| Crystal | Space group | Method | Remark | Result |
|---|---|---|---|---|
| Rb3 Se1 Ta1 Te3 | R3m, No. 160 | GGA-PBEsol | - | elastic constant C44 5.27 GPa |
| Nb3 Ru4 Sn1 | R-3m, No. 166 | PET-MAD-S 1.6 (machine-learned potential) | doubtful: the cell is unstable against strain in DFT | elastic constant C44 21.63 GPa; Poisson's ratio (Hill average) 0.430; longitudinal speed of sound in a polycrystal 4.583 km/s; transverse speed of sound in a polycrystal 1.606 km/s; elastic Debye temperature 215.8 K |
| Fe1 In1 Nb1 Ru1 | F-43m, No. 216 | AM05 | - | elastic constant C44 104.2 GPa; Poisson's ratio (Hill average) 0.308; longitudinal speed of sound in a polycrystal 5.878 km/s; transverse speed of sound in a polycrystal 3.093 km/s; elastic Debye temperature 419.5 K |
| Mg1 N2 V1 | P6_3/mmc, No. 194 | PET-OMat-S (machine-learned potential) | - | elastic constant C44 110.8 GPa; Poisson's ratio (Hill average) 0.236; longitudinal speed of sound in a polycrystal 9.312 km/s; transverse speed of sound in a polycrystal 5.476 km/s; elastic Debye temperature 861.3 K |